When RbKTe5 (Cm) is calculated with r²SCAN, the me* is 0.20 m0.
We ran GGA-PBEsol on AgF4Li3Sr4Te4 (I-42m) (-3% strain along the [110] axis, no transverse cell relaxation) and found that its me* is 0.33 m0.
When KCN (R3m) is calculated with GGA-PBEsol, the me* is 0.93 m0.
We ran WC on CaPb2Te3 (Immm) and found that its me* is 0.16 m0.
When N (C2/c) (at 6 GPa) is calculated with rev-vdW-DF2 (remark: doubtful), the me* is 1.57 m0.
When B2BaIn2O7 (Cmcm) (with the lattice vectors of BaGa2B2O7) is calculated with r²SCAN, the me* is 0.44 m0.
We ran vdW-DF-cx on SnTe2Zn (P63mc) (remark: doubtful: the gap is so narrow that the bands may be inverted) and found that its me* is 0.28 m0.
We ran r²SCAN on AlIn4P4Sb (Imm2) and found that its me* is 0.09 m0.